[r²SCAN ΔSCF on r²SCAN+rVV10 geometries] α-cristobalite SiO2(101) slab with single (Q3) silanols at a coverage of 4.9 nm⁻², surface O atom (bonded to H, and to C of the adsorbate; donating an H bond to O; 0.5 Å above the adsorbate-free surface's top heavy atom) beside reacted HNCO (turned into CH2NO2 (with OH from the slab, on Si)), coverage 0.61 × 10¹⁴ cm⁻² (remark: its lab check passed, but had no case like this; other products may be lower): O 1s XPS peak position on a binding-energy scale zeroed at the adsorbate-free surface's vacuum level and calibrated with one measured line = 539.56 eV, EB(O 1s) − EB(substrate O 1s) = 1.59 eV, initial-state contribution to the O 1s core-level shift relative to the substrate peak = 1.19 eV, final-state term of ΔEB(O 1s) relative to the substrate peak = 0.40 eV